Computed values

According to r²SCAN, tetragonal KCO₂F [P4̄2₁m, tetragonal] has a density of 2.41 g/cm³, an energy above competing phases of 40 meV/atom and a cohesive energy of 4.96 eV/atom. According to r²SCAN, KMn2P2 [I4/mmm] has a density of 3.35 g/cm³, an energy above competing phases of -36 meV/atom, a cohesive energy of 3.49 eV/atom and a states at Fermi level of 0.33 per eV per atom. According to r²SCAN, Rb4Au5 [R-3m] has a density of 7.50 g/cm³, an energy above competing phases of 23 meV/atom, a cohesive energy of 2.55 eV/atom and a states at Fermi level of 0.32 per eV per atom. At the r²SCAN level, tetragonal CrReRuP [I4̄, tetragonal] shows a density of 11.76 g/cm³, a cohesive energy of 5.47 eV/atom and a states at Fermi level of 0.577 per eV per atom. According to r2SCAN+U+rVV10, hexagonal K₃Mn₂Br₇ [P6₃, hexagonal] has a density of 3.38 g/cm³ and an energy above competing phases of 25 meV/atom. According to r²SCAN, Tl(PF6)Kr2 [Fm-3m] has a density of 4.36 g/cm³, an energy above competing phases of 37 meV/atom and a cohesive energy of 3.21 eV/atom. According to r2SCAN+rVV10, ZrMo2O8 [P-3m1] has a density of 4.07 g/cm³ and a cohesive energy of 6.24 eV/atom. As measured, ZrMo2O8 (phase not stated) has a density of 3.9 g/cm³. According to r²SCAN, cubic Na₆AgCl₈ [Fm3̄m, cubic] has a density of 2.53 g/cm³, a cohesive energy of 3.08 eV/atom and a states at Fermi level of 0.418 per eV per atom. At the r²SCAN level, orthorhombic CaBiF₇ [Cmcm, orthorhombic] shows a density of 3.85 g/cm³, an energy above competing phases of -31 meV/atom and a cohesive energy of 3.91 eV/atom. At the r2SCAN+U level, rhombohedral CrMoCl₆ [R3, rhombohedral] shows a density of 3.22 g/cm³ and an energy above competing phases of 64 meV/atom. At the r2SCAN+U level, tetragonal BaPaUO₆ [P4/nmm, tetragonal] shows a density of 7.24 g/cm³ and an energy above competing phases of 27 meV/atom. According to GGA-PBE, tetragonal K₂O [P4₂/mnm, tetragonal] has a density of 1.95 g/cm³, an energy above competing phases of 29 meV/atom and a cohesive energy of 2.60 eV/atom. Experiment gives K2O (Fm-3m) a cohesive energy of 2.73 eV per atom. Experiment gives K2O (cubic, Fm-3m) a density of 2.32 g/cm³ (298 K).